* AlRh (Pm3̄m), V_Rh–S complex, S neighbouring 8 Al and 5 Rh, vacancy creation included, S from H₂S precursor giving off H₂, Rh removed to its elemental phase: PBEsol on rescaled r²SCAN geometries (remark: not checked against measurements) solution energy (without zero-point energy) 3.66 eV, solution energy (with zero-point energy from r2SCAN) 3.56 eV